DFT results

- hexagonal AgLa₃GeS₇ (space group P6₃): r2SCAN shifted to the HSE06 gap refractive index at long wavelengths 2.55, electronic permittivity 6.53, refractive index at 589 nm 2.72, birefringence at long wavelengths 0.027, birefringence at 589 nm 0.034, Abbe number 12
- Mg3SeS2 (space group Immm): DFT (r2SCAN) bulk over shear modulus 1.40, longitudinal sound speed 6.72 km/s, transverse sound speed 4.06 km/s, mean sound speed 4.49 km/s, Debye temperature 505 K, minimum lattice thermal conductivity 1.2 W/(m K)
- cubic Ti₄C₃N (space group Pm3̄m): DFT (r2SCAN) permittivity at 633 nm (ε1) 7.4, permittivity at 633 nm (ε2) 12
- Ba2CaIn3Sn4 (space group P-4m2): DFT (r2SCAN) mean Bader charge (Ba) 1.27 e, mean Bader charge (Ca) 1.33 e, mean Bader charge (In) -0.22 e, mean Bader charge (Sn) -0.80 e